DFT results

We ran r²SCAN+rVV10 on B on In's site in zinc-blende InP [F-43m] and found that its nearest-neighbour B–P distance, charge state 0 is 2.09 Å and its B displacement from the ideal lattice site, charge state 0 is 0.04 Å.